First-principles data

BaPdAlIn [R3m, rhombohedral] / DFT-HSE06 (remark: without LO-TO splitting) / ω_max(Γ): 258 cm⁻¹
TiMo2Al9 [Fmmm, orthorhombic] / DFT-r2SCAN (remark: without LO-TO splitting) / ω_max(Γ): 412 cm⁻¹